BeLiP (space group P$\bar{6}$m2) was studied in HLE17, where its computed bandgap energy equals 0.15 eV.

TlNa$_2$KBrCl$_3$ (space group Pm) (biaxial ε$_∥$ = -1.5%, (001) plane) was studied in r2SCAN+rVV10, where its computed bandgap energy equals 3.86 eV.

MoPt2-type Ni$_2$V (biaxial ε$_∥$ = -1.6%, (001) plane) was studied in DFT (r2SCAN), where its computed bandgap energy equals 0.00 eV.

Within HISS, AlFe$_4$VSi$_2$ (space group R$\bar{3}$m) is found to have a computed bandgap energy of 1.71 eV.

Within r2SCANh, KNa2Au3BiSb (space group R3m) is found to have a computed bandgap energy of 0.62 eV.

CaHN (space group Pnma) (constrained to the SrHN lattice) was studied in hybrid DFT (HSE06), where its computed bandgap energy equals 2.92 eV.

CdSn2I6 (space group C2/m) (+1% uniaxial strain along [100], other dimensions held) was studied in TASK, where its computed bandgap energy equals 2.56 eV.

MnLaSi (space group P4/nmm) was studied in rVV10, where its computed bandgap energy equals 0.00 eV.

Al$_2$BP$_3$ (space group P3m1) (biaxial ε$_∥$ = -1%, (0001) plane) was studied in hybrid DFT (HSE06), where its computed bandgap energy equals 1.67 eV.

Au$_3$Na$_2$KP$_2$ (space group R$\bar{3}$m) (strained +4.5% in shear between [1$\bar{1}$00] and [0001]) was studied in rev-vdW-DF2, where its computed bandgap energy equals 0.21 eV.

Within DFT (PBEsol), In$_2$LaNaCl$_6$ (space group R3) is found to have a computed bandgap energy of 3.35 eV.

Within hybrid DFT (HSE06), MoNbHfN$_3$ (space group P312) is found to have a computed bandgap energy of 0.00 eV.

Within hybrid DFT (HSE06), y-Y$_2$Si$_2$O$_7$ is found to have a computed bandgap energy of 7.09 eV.

Ca$_2$SrO$_3$ (space group P$\bar{3}$m1) (under 6 GPa) was studied in DFT (PBEsol), where its computed bandgap energy equals 3.24 eV.

Within DFT (r2SCAN), CuPt$_2$LaSi$_2$ (space group P$\bar{3}$m1) (constrained to the LaPt$_2$PdSi$_2$ lattice) is found to have a computed bandgap energy of 0.00 eV.

CsPN2 (space group Fd-3m) was studied in N12-SX, where its computed bandgap energy equals 4.67 eV.